Simulation summary

At the HSE06 level, interstitial oxygen near the interfaces of a ZrO2/SiO2 bilayer dielectric on Si(001) (2.4 Å into the amorphous SiO2 from interface 3, the second interface of SiO2 with ZrO2, bonded to 2 Si at charge 0, bonded to 2 Si at charge -2) (remark: one site in one model; one charge is only metastable; the defect moves or rebonds away from this site; not converged with the cell's size; this method missed its lab check; includes rebonding) shows a mass-weighted displacement ΔQ between the charge states (0/-1) of 6.8 amu^½ Å.

According to harmonic transition-state theory on RPBE//rev-vdW-DF2, the reaction HfCp2N* + H* → HfCpN* + CpH* on Hf/N-terminated HfN(100) (remark: an adsorbate's ring lies on the surface, and has nearly left its metal; the saddle is only one stage's, and another may be higher; the barrier may be far too high, as the path may not begin at the reactant's lowest pose; DFT didn't follow the whole path) has a log10 of the forward rate constant in s⁻¹ (200 °C, per site at unit coverages) of -7.8, a log10 of the forward rate constant in s⁻¹ (300 °C, per site at unit coverages) of -4.1 and a log10 of the forward rate constant in s⁻¹ (400 °C, per site at unit coverages) of -1.5.

According to rev-vdW-DF2, the formation of SiBrN(CH3)2* and Br* from adsorbed SiBr2N(CH3)2 on (010)-oriented ScSi with Sc/Si surface termination (Miller indices for c < a < b) (remark: this method missed its lab check; a reactant or product has no intact minimum; further bonds break past the saddle) has an activation barrier from the adsorbed reactant of 0.10 eV.

According to r2SCAN on r2SCAN+rVV10 geometries, hexagonal 2H-MoS2 (P63/mmc) with S sites 2.08% occupied by N (7.7×10²⁰ dopants/cm³) (bulk layered material, neutral dopants in a periodic supercell, r2SCAN+rVV10 lattice constants of the pristine host) (remark: not checked against measurements) has a change from spin-orbit coupling in the Fermi level's depth in the band (undoped host with as many holes in rigid bands) of 0.000 eV.

At the HSE06 level, the S-decorated V_O near the interface between the (100) face of orthorhombic Hf0.5Zr0.5O2 and amorphous SiO2 (0.3 Å from interface 1, on the orthorhombic Hf0.5Zr0.5O2 side) (remark: one site in one model; the passivant doesn't stay bonded at the defect; its depth differs with its charge) shows a net spin moment (charge state +5) of 1 μB, a length of the S atom's shortest bond, to O (charge state +5) of 1.506 Å, an intrinsic atomic orbital (IAO) charge of the S atom (charge state +5) of 1.27 e and a largest Hirshfeld spin of one atom, on S (charge state +5) of 0.54 μB.

At the r2SCAN+rVV10 level, tetragonal (P42/nmc) HfO2 with Sc on 12.5% of the cation sites and Mo on 6.25% of the cation sites (stress-free, one quasi-random Hf26Sc4Mo2O64 cell) (remark: this method missed its lab check; the tetragonal cell is distorted, and is tetragonal only on average) shows a mean static permittivity (at fixed strain) of 31.7, a lowest principal static permittivity (at fixed strain) of 21.8, a middle principal static permittivity (at fixed strain) of 32.9 and a highest principal static permittivity (at fixed strain) of 40.5.

At the r2SCAN level, cleavage along a (100) plane doped with In at Mo sites in Mo (No. 229) (Γ_In = 2.52 nm⁻² (1 per 4 primitive 2D cells), cell charge q = 0, cut between atomic planes spaced by 1.58 Å, post-cleavage state with In on the geometry-optimized surface) (remark: r2SCAN probably overstates the clean faces' magnetism) shows a work function (of the face with In) of 4.0 eV.

According to RPBE, interphase-boundary diffusion of P along coincidence-matched Ru(0001)/Ti-terminated TiN(111) (coincidence-site match of 16:13 surface cells, θ = 13.9°, TiN strain 0.3%, 0.3%) (remark: the same calculation in r2SCAN missed its lab check; an idealized interface) has an activation energy including any defect formation (along [2-1-10]) of 3.36 eV, an activation energy including any defect formation (along [01-10]) of 3.36 eV, an activation energy in the easiest direction minus the bulk's of 0.00 eV and an activation energy in the easiest direction minus the bulk's, plus the segregation energy of -1.30 eV.

At the r2SCAN+rVV10 level, the short-circuited TiN(111)/Pca2_1-Hf0.5Zr0.5O2(001)/TiN(111) heterostructure with each electrode terminated by its Ti plane (8 cation planes thick, ordered alloy, rock-salt TiN strained to fit the film, single domain, polarization counted from cubic fluorite, with Ga in place of all the outermost cations and 1/2 O removed for each outermost cation at its top interface, polarized away from the top interface, planes counted from the interface that the polarization points away from) (remark: not checked against measurements; an interface reacted; the film became distorted at an interface) shows a mean cation Bader charge in cation plane 1 of 0.98 e, a mean cation Bader charge in cation plane 2 of 2.68 e, a mean cation Bader charge in cation plane 3 of 2.68 e, a mean cation Bader charge in cation plane 4 of 2.68 e, a mean cation Bader charge in cation plane 5 of 2.68 e and a mean cation Bader charge in cation plane 6 of 2.65 e.

According to ωB97X-D3(BJ), the reactant complex (RC) of the protolysis RuO(NH2)2F2(g) + NH3(g) → RuO(NH2)3F(g) + HF(g) (singlet spin state) has a Ru-F distance (bond that the reaction breaks) of 1.90 Å, a Ru-F Mayer bond order (bond that the reaction breaks) of 0.73, a H-N distance (bond that the reaction breaks) of 1.02 Å, a H-N Mayer bond order (bond that the reaction breaks) of 0.98, a Ru-N distance (bond that the reaction forms) of 4.10 Å and a Ru-N Mayer bond order (bond that the reaction forms) of 0.00.

At the r2SCAN+rVV10 on rev-vdW-DF2 geometries level, an ordered monolayer of the thiol C6H5F9S (R-SH → RS* + H*, R = 1H,1H,2H,2H-perfluorohexyl, H* on a surface anion) on bare TiO2(110) in the rutile structure (remark: not checked against measurements; sensitive to the slab's thickness; a small difference, which magnifies errors) shows a reaction energy per added molecule (on going from 2.09 to 2.61 per nm², negative if favourable) of -0.9 eV.

According to PBE0-D3(BJ)/SMD//B3LYP-D4, the aqueous cleavage of the Sn-O bond of Sn(OH)3-OSi(OH)3 (a cluster model of a silicate of Sn) by water (3 further explicit waters, in pure water, hydrolysis) (remark: this method missed its lab check; includes the metal's uptake of water; the metal may hold too few waters; forms with a further bridge, which can be much lower, were left out) has a Gibbs energy of the product complex relative to the separated reactants (25 °C) of -22.3 kJ/mol.